Computed values

Q: What does r2SCAN give for ordered YMg0.5Cd0.5 (#225) (nonmagnetic calculation)?
A: The shear modulus is 28 GPa and the Young's modulus is 72 GPa.

Q: What does r2SCAN give for Zr3Mo2Si3 (#193)?
A: The net magnetic moment is 0.0 μB per atom.

Q: What does DD-r2SCANH with spin-orbit coupling give for KCuSe (P63/mmc)?
A: The calculated band gap is 1.6 eV.

Q: What does r2SCAN0 give for elpasolite Cs2NaLuF6?
A: The volume is 18 Å³ per atom.

Task: estimate the r2SCAN+rVV10 result for MgBeI4 (P-42c).
Answer: density 4.10 g/cm³, energy above competing phases 45 meV/atom and cohesive energy 2.81 eV/atom

Q: What does r2SCAN+U give for KZnFeF6 (#74)?
A: The net magnetic moment is 0.0 μB per atom.

Task: estimate the r2SCAN+rVV10 result for Cu3SbSe4 (I-42m).
Answer: density 5.85 g/cm³, energy above competing phases -5 meV/atom, cohesive energy 3.47 eV/atom and states at Fermi level 0.23 per eV per atom
Experiment gives it a density of 6 g/cm³ (298 K, pycnometric).

Q: What does r2SCAN+rVV10 give for Cs3PSe3 (#198)?
A: The formation energy is -1.1 eV per atom.